pristine Cu₂O (111) facet, C atom (in C8H21N2Si; bonded to N and 3 C; one of 2 alike) of reacted SiH2(NHtBu)2 (split into C8H21N2Si (on Cu and O) and OH (with O from the slab, with no bond to the surface)), coverage 0.81 per nm² by r²SCAN+rVV10 (remark: another termination may be more stable; the surface is metastable, as it has a lower form; includes a rearrangement of the slab; other products may be lower) => bond length C-N 1.47 Å, shortest bond length C-C 1.53 Å, longest bond length C-C 1.54 Å, height above the adsorbate-free surface's top heavy atom 2.5 Å
Pt(111), with a quarter layer of O in fcc hollows (2×2), C atom (in C5H4N; bonded to N and C, and to O of the surface) of reacted pyridine (split into C5H4N (on O and Pt) and H (on Pt)), coverage 0.94 per nm² by r²SCAN+rVV10 (remark: other products may be lower) => bond length C-N 1.36 Å, bond length C-C 1.42 Å, bond length C-O (to the surface) 1.29 Å, height above the adsorbate-free surface's top heavy atom 1.6 Å
wurtzite aluminum nitride, C-for-N substitution (C_N), charge +4, Cs symmetry by HSE06 at r²SCAN's lattice => bond length C-N (at the defect) 1.281 Å
hexagonal boron nitride, vacancy–C complex (V_B–C_B), at the measured lattice, charge -2, C1 symmetry by r²SCAN => bond length C-N (the shortest at the defect) 1.277 Å, net spin moment 0 μB